Computed values

According to scalar-relativistic r2SCAN, an isolated pair of neutral Ar and Bi atoms (lowest electronic state found, relative to the separate atoms) (remark: not checked against measurements; lacks spin-orbit coupling, which matters here) has an interaction potential at an internuclear distance of 1.6 Å of 21.68 eV, an interaction potential at an internuclear distance of 1.8 Å of 10.84 eV, an interaction potential at an internuclear distance of 2 Å of 5.691 eV, an interaction potential at an internuclear distance of 2.2 Å of 3.278 eV, an interaction potential at an internuclear distance of 2.4 Å of 2.187 eV and an interaction potential at an internuclear distance of 2.6 Å of 1.274 eV.
At the HISS level, oxygen vacancy near the Al2O3/Si(001) interface (interface 1: Al2O3/top Si(001) face, depth into amorphous Al2O3: 1.4 Å, site coordination: 2 Al + 1 Si) (remark: one site in one model; a nearby site is lower; a lower state of another sort isn't counted; the same calculation in HSE06 missed its lab check) shows an ε(+1/0) − E_VBM, Si of 1.00 eV.
At the scalar-relativistic LDA level, the Ge–I pair (neutral atoms, isolated) (lowest electronic state found, relative to the separated-atom limit) (remark: not checked against measurements) shows an interaction potential at an internuclear distance of 0.7 Å of 812.7 eV, an interaction potential at an internuclear distance of 0.8 Å of 493.4 eV, an interaction potential at an internuclear distance of 0.9 Å of 301.1 eV, an interaction potential at an internuclear distance of 1 Å of 188.1 eV, an interaction potential at an internuclear distance of 1.1 Å of 120.9 eV and an interaction potential at an internuclear distance of 1.2 Å of 79.31 eV.
According to TASK on r2SCAN+rVV10 geometries, 2H-WS2 (P63/mmc) with Ta on 3.12% of the W sites (5.7×10²⁰ cm⁻³) (bulk layered crystal, periodic array of neutral dopants, at the undoped r2SCAN+rVV10 lattice, no spin-orbit coupling) (remark: the same calculation in HSE06 missed its lab check) has a calculated change in the gap between the host-like VBM and CBM on doping of -0.048 eV.
According to r2SCAN on r2SCAN+rVV10 geometries, a surface O atom (bonded to 3 Mo, and to Ru of the adsorbate; 0.1 Å above the adsorbate-free surface's top heavy atom) beside reacted tricarbonyl(2,3-dimethylbutadiene)ruthenium (split into C8H10O2Ru (on Mo and O) and CO (on Mo)) on Mo(110) surface with a 1/2 ML (2×1) oxygen overlayer in threefold sites (θ = 0.89 nm⁻²) (remark: other products may be lower) has an atoms-in-molecules (AIM) charge on O in the ground state of -1.11 e and a Bader atomic charge q(O) in the core-hole final state, hole charge counted of -0.77 e.
At the r2SCAN+rVV10 level, Sb ad-cluster of 4 atoms on W(110) (lowest-energy 2D structure, lying flat) shows a shortest Sb-Sb internuclear distance in the cluster of 3.11 Å, a nearest-neighbor distance to a surface W atom of 2.68 Å, a cluster charge by Bader (QTAIM) partitioning of -0.89 e, a sum of the Hirshfeld spin moments of the cluster atoms of 0.0 Bohr magnetons and an E_adh, frozen free-cluster reference (positive = bound) of 14.34 eV.
At the HSE06 level, an O vacancy near the interface of amorphous SiO2 on amorphous InGaZnO4 (2.2 Å into the amorphous InGaZnO4 from interface 2, total charge 0, reaction: the O vacancy + H2 → 2 H on its cations) (remark: one path at one site in one model; not checked against measurements) shows a forward reaction barrier of 0.91 eV.
At the DD-PBE0 on HSE06 geometries level, the complex formed by the nitrogen self-interstitial and hydrogen in an interstitial position in 2H-AlN (charge -1, spin 1/2, about Cs symmetry, nucleus: Al with 5 N at 1.93 to 2.00 Å, 1.93 Å from the atom with the most spin) (remark: this charge is never the stable one) shows a ²⁷Al quadrupolar coupling constant of -3.49 MHz and an integrated spin magnetization in the atom's Voronoi volume of 0.015 electrons.